First-principles data

| Compound | Functional | Remark | ΔE_rxn (species adsorbed separately) [eV] |
|---|---|---|---|
| CO₂* dissociation to CO* + O* at the (211) surface of rhodium | rev-vdW-DF2 | not checked against measurements | -0.62 |
| formation of CH₂* and O* from adsorbed HCHO on (010)-oriented ScSi with Sc/Si surface termination (Miller indices for c < a < b) | optB88-vdW//rev-vdW-DF2 | not checked against measurements; the program warned about an electronic state | -0.69 |
| reaction Ti(N(CH3)2)2(NH3)(Cp)* → Ti(N(CH3)2)2(NH2)(Cp)* + H* on N/Ti-terminated TiN(100) | optB88-vdW//rev-vdW-DF2 | this method puts whole depositions too far uphill | -0.53 |
| SiHN(CH₃)₂* → N(CH₃)₂* + SiH* on Ni-terminated δ-Ni₂Si(100) (b < a < c) | rev-vdW-DF2 | not checked against measurements | 0.33 |